Calculated properties

AlHI adsorbed on Al/Cu-terminated θ-CuAl2(101); rev-vdW-DF2; net QTAIM charge on the adsorbate -0.05 e; work function change upon adsorption at one adsorbate per 1.41 nm² 0.29 eV; highest harmonic vibrational frequency of the adsorbate 1485 cm⁻¹
CO on F-precovered Ru(0001) (11.8 F/nm²), 1.02 nm² surface supercell; rev-vdW-DF2; net QTAIM charge on the adsorbate 0.05 e; adsorption-induced work function change 0.12 eV; highest harmonic vibrational frequency of the adsorbate 2090 cm⁻¹
Ir(cod)Cp adsorbed on Ir(211) precovered with 7.7 O per nm², 1.82 nm² cell, cod: 1,5-cyclooctadiene; rev-vdW-DF2; net QTAIM charge on the adsorbate 0.70 e; adsorption-induced work function change -1.74 eV; highest harmonic vibrational frequency of the adsorbate 3153 cm⁻¹
SiH2Cl2 adsorbed on Ni/Si-terminated NiSi(111) precovered with 1.9 dmap per nm², 1.54 nm² cell, dmap: 1-dimethylamino-2-propoxide; rev-vdW-DF2 (remark: an adsorbed state may be short-lived; only a state on top of the layer, and a chemisorbed one may have been missed; the layer has a lower arrangement that the search missed); net QTAIM charge on the adsorbate -0.01 e; adsorption-induced work function change 0.31 eV; highest harmonic vibrational frequency of the adsorbate 2214 cm⁻¹